RbSrAlF6 (space group P3m1) by HSE06 => magnetization M 0.00 μ_B/atom
Cu2PdCl4 (space group P-1) by HSEsol => magnetization M 0.00 μ_B/atom